Simulation summary

Compound, Space group, System, Method, Result
La3Zn2Sn2, Immm, -, PBEsol, density of states within about 0.4 eV of the Fermi energy 0.881 states/eV per atom; Voigt–Reuss–Hill shear modulus 27.65 GPa; polycrystalline Young's modulus (Hill) 71.74 GPa; Poisson's ratio (Voigt–Reuss–Hill average) 0.297; polycrystalline longitudinal sound velocity 3.755 km/s; aggregate shear-wave velocity VS 2.018 km/s
ordered Sr0.25Ca0.75RhSn, I4mm, -, r²SCAN, "density of states within about 0.4 eV of the Fermi energy 0.639 states/eV per atom; highest phonon frequency at q = 0 for the cell used in the calculation 203.1 1/cm; E_mix (ref. SrRhSn and CaRhSn, both P4/nmm) 4.932 meV per atom"
WTlOI2Br2, C2/m, -, r2SCAN+rVV10, "density of states within about 0.4 eV of the Fermi energy 0.514 states/eV per atom; highest phonon frequency at q = 0 for the cell used in the calculation 415.0 1/cm; E_mix (ref. WTlOBr4 and WTlOI4, both C2/m) 2.507 meV per atom"
HfVN2, P-6, on the lattice of NbVN2, vdW-DF2, density of states within about 0.4 eV of the Fermi energy 0.675 states/eV per atom